First-principles data

vdW-DF-cx+U gives copper sulphate (space group I4̄) a maximum local spin moment of 0.697 μ_B. Experimentally, CuSO4 (CuSO4 type, Pnma) has an ordered moment of 0.8 μB (for Cu, neutron diffraction).

LDA+U gives copper(III) fluoride (space group C2/m) (-2.4% (001) biaxial strain, out-of-plane dimension fixed) a maximum local spin moment of 1.083 μ_B.

DFT (PBEsol) gives VMoF6 (space group R-3) (+2.25% uniaxial strain along [11-20], other dimensions held) a maximum local spin moment of 1.852 μ_B, a strain energy Es of 1.139 meV/atom and a uniaxial stress (+ tensile, − compressive) of 1.173 GPa.

r2SCAN+D3(BJ) gives RuNO₂F₆ (space group Cmmm) (P = 3 GPa) a maximum local spin moment of 1.811 μ_B.